Q: What does HSE06-D3(BJ)//r2SCAN+rVV10 give for the etch step (*Ge)(*Si)(*SiI)GeI → (*Ge)(*Si)GeI2 + *Si (I moving from its neighbour; once the site has reacted with 1 I2) on unpassivated Si0.5Ge0.5(100), p(2×2) buckled-dimer reconstruction (1.22 nm² cell) (remark: not checked against measurements; one random arrangement of the alloy; other bonds change too; the product isn't quite the equation's)?
A: The reaction energy is 0.39 eV.

Task: estimate the RPBE//rev-vdW-DF2 result for the reaction SiCl3* → SiCl2* + Cl* on Rh(100) (remark: not checked against measurements).
Answer: ΔE_rxn (species adsorbed separately) -0.75 eV

Q: What does RPBE//rev-vdW-DF2 give for the reaction SiH2Cl2* → SiHCl2* + H* on Si-terminated Mo3Si(110) precovered with 7.4 Br per nm² (1.35 nm² cell) (remark: not checked against measurements; an adsorbed state may be short-lived)?
A: The ΔE_rxn (species adsorbed separately) is 1.87 eV.

Q: What does RPBE//r2SCAN+rVV10 give for the reaction Mg-O-H* + SiMe3(NMe2) → Mg-O-SiMe3* + HNMe2 (next cycle's ligand exchange; following O-H* + MgCp2 → O-Mg(C5H5)* + CpH and then O-Mg(C5H5)* + H2O → O-Mg(OH)* + CpH; the grafted Mg is bonded to two O and one OH of the surface) on α-cristobalite SiO2(101) with a single-silanol density of 4.9 nm⁻² (1.63 nm² cell) (remark: not checked against measurements; other bonds change too; the reference surface relaxed to a lower form; the starting fragment isn't quite the equation's)?
A: The reaction energy after byproduct desorption, relative to the separated reactants is -0.64 eV, the reaction energy ΔEr before product desorption, referenced to the separated reactants is -0.99 eV and the energy of desorption of the volatile reaction product is 0.35 eV.

Q: What does rev-vdW-DF2 give for cyclo[C(CH2CH3)(O)CHCHCHCH]_ad + O_ad → cyclo[C(CH2CH3)(O)CHCCHCH]_ad + OH_ad on the (100) surface of Ir (remark: not checked against measurements)?
A: The ΔE_rxn (species adsorbed separately) is 0.28 eV.

Task: estimate the optB88-vdW//rev-vdW-DF2 result for the reaction SiI3OCH3* → SiI2OCH3* + I* on Si-terminated HfSi(210) (axes b < c < a) (remark: not checked against measurements; an adsorbate has partly split).
Answer: ΔE_rxn (species adsorbed separately) -0.89 eV

Q: What does rev-vdW-DF2 give for the reaction Mo(N(CH3)2)4* → Mo(CH3NCH2)(N(CH3)2)3* + H* on Mo/Si-terminated tetragonal MoSi2(110) (remark: this method puts whole depositions too far uphill)?
A: The ΔE_rxn (species adsorbed separately) is -0.03 eV.

Q: What does RPBE//r2SCAN+rVV10 give for the reaction I* + H* → HI(g) (recombinative desorption) at the two atoms of one dimer (Ge-I and Ge-H) on clean Ge(001)-(2×1) apart from the reaction site (2.56 nm² cell) (remark: not checked against measurements)?
A: The ΔE to the non-interacting products (reaction energy) is 1.51 eV.

Q: What does RPBE//rev-vdW-DF2 give for the reaction CH4* → CH3* + H* on Si-terminated IrSi(011) (axes b < a < c) precovered with 8.9 CH3 per nm² (1.57 nm² cell) (remark: not checked against measurements; the layer rearranges into a lower form than its reference; the layer has a lower arrangement that the search missed)?
A: The ΔE_rxn (species adsorbed separately) is 1.38 eV.

Q: What does optB88-vdW//rev-vdW-DF2 give for the surface dissociation step RuHF4* + * → RuF4* + H* on Al/Ru-terminated RuAl(110) (remark: this method puts whole depositions too far uphill)?
A: The ΔE_rxn (species adsorbed separately) is -0.85 eV.

Q: What does r2SCAN+rVV10 give for the reaction O-H* + (O)2SiH(NMe2)* → (O)3SiH* + HNMe2 (later ligand exchange; following O-H* + SiH(NMe2)3 → O-SiH(NMe2)2* + HNMe2 and then O-H* + O-SiH(NMe2)2* → (O)2SiH(NMe2)* + HNMe2; the grafted Si is bonded to two O of the surface) on hydroxylated α-phase Al2O3(0001) at 15.3 bridging OH per nm² (1.37 nm² cell) (remark: not checked against measurements; the by-product is still bonded)?
A: The reaction energy to the adsorbed products, before desorption is -0.08 eV and the energy of desorption of the volatile reaction product is 0.60 eV.

Task: estimate the rev-vdW-DF2 result for the elementary step AlH(CH3)2* → Al(CH3)2* + H* over Al/Ir-terminated IrAl(110) with 3.9 Al adatoms per nm² (1.02 nm² cell) (remark: this method puts whole depositions too far uphill; it may split as it lands).
Answer: ΔE_rxn (species adsorbed separately) -0.88 eV

Task: estimate the r2SCAN+rVV10//rev-vdW-DF2 result for the reaction Co(EtCp)2* → Co(EtCp)* + (EtCp)* on Co(0001) (remark: this method puts whole depositions too far uphill).
Answer: ΔE_rxn (species adsorbed separately) -1.42 eV

Task: estimate the RPBE//r2SCAN+rVV10 result for the etch step *Al + *NH2 + HCl(g) → *Al-Cl + NH3(g) (HCl turning NH2 into NH3; once the site has reacted with 1 HCl) on (10-10) surface of AlN with one NH2 bonded to each outermost aluminum atom and one H to each outermost nitrogen atom (0.93 nm² cell) (remark: not checked against measurements; includes the relief of any strain from the step before).
Answer: reaction energy ΔEr (free reactants → free products) 0.77 eV and reaction energy before product desorption (relative to isolated reactants) 3.46 eV

Task: estimate the rev-vdW-DF2 result for the reaction Al(CH3)F* → Al(CH3)* + F* on Al/Rh-terminated RhAl(110) precovered with 6.9 Al(CH3) per nm² (1.01 nm² cell) (remark: this method puts whole depositions too far uphill; the layer rearranges into a higher form than its reference, and a lower one may exist; an adsorbed state may be short-lived; the surface itself rearranges).
Answer: ΔE_rxn (species adsorbed separately) 0.30 eV

Task: estimate the RPBE//rev-vdW-DF2 result for the surface reaction WF6(ads) + Zn(ads) → WF5(ads) + ZnF(ads) on W(110) (remark: this method puts whole depositions too far uphill; an adsorbed state has a lower form, perhaps behind a barrier).
Answer: ΔE_rxn (species adsorbed separately) -1.29 eV